First-principles data

1. bare (100) face of TiN, surface Ti atom (bonded to 5 N, and to O of the adsorbate; 0.1 Å above the adsorbate-free surface's top heavy atom; one of 2 alike) beside intact adsorbed O3, coverage 0.86 per nm²: r²SCAN ΔSCF on r²SCAN+rVV10 geometries (remark: its lab check passed, but had no case like this; at best metastable, as a reacted form is lower) binding energy offset of the titanium 2p3/2 photoemission peak from the substrate's own peak 0.51 eV, Ti 2p3/2 core-level shift excluding final-state screening, relative to the same line of the substrate 0.45 eV, final-state (screening) contribution to the Ti 2p3/2 binding energy shift from the substrate line 0.06 eV
2. bare C54-phase TiSi₂(001), surface Ti atom (bonded to 7 Si, and to N of the adsorbate; 0.2 Å above the adsorbate-free surface's top heavy atom; one of 2 alike) beside reacted Sn(NMe2)4 (split into C2H6NSn (on Si and Ti), 2 × C2H6N (on Ti) and C2H6N (on Si)), coverage 0.64 per nm²: PBEsol ΔSCF on r²SCAN+rVV10 geometries (remark: its lab check passed, but had no case like this; the thin slab distorts; the surface is metastable, as it has a lower form; other products may be lower) binding energy offset of the titanium 2p3/2 photoemission peak from the substrate's own peak 0.75 eV